First-principles data

Calculations on a surface Pt atom (bonded to H and 9 Pt, and to C of the adsorbate; 0.2 Å above the adsorbate-free surface's top heavy atom) beside reacted dicobalt hexacarbonyl tert-butylacetylene (split into C12H9Co2O6 (on Pt) and H (on Pt)) on clean Pt(111) surface (surface coverage 0.94 nm⁻²) with RPBE ΔSCF on r2SCAN+rVV10 geometries (remark: its lab check passed, but had no case like this; other products may be lower) yield a Pt 4f7/2 BE (vs. EF, one-point calibration to experiment) of 71.30 eV and a Pt 4f7/2 binding energy shift relative to the substrate peak of 0.24 eV.